First-principles data

| Crystal | Space group | Theory | 400–700 nm absorption cross section per volume of a sphere in water in the small-particle limit [μm²/μm³] | 700–1350 nm absorption cross section per volume of a sphere in water in the small-particle limit [μm²/μm³] |
|---|---|---|---|---|
| NbFeRhPt | Pmmm, orthorhombic | DFT (r2SCAN) | 7.4 | 2.2 |